Simulation summary

formula, symmetry, system, theory, result
Al2 Ca1 Hf1 O6, No. 44, at 12 GPa, GGA-PBE, harmonic average of the effective mass of holes over crystal directions 1.157 m₀
Ge1 N4 Si2, No. 11, "+2.4% biaxial strain in the (100) plane, other dimensions held", GGA-PBEsol, harmonic average of the effective mass of holes over crystal directions 1.121 m₀; energy relative to the unstrained structure 20.27 meV/atom; ⟨σ∥⟩ (tension positive) 11.87 GPa